We ran DFT-PBEsol on m-LaNbO₄ (biaxial ε∥ = +2%, (010) plane) and found that its energy relative to the unstrained structure is 8.613 meV per atom and its mean biaxial stress (tension positive) is 4.918 GPa.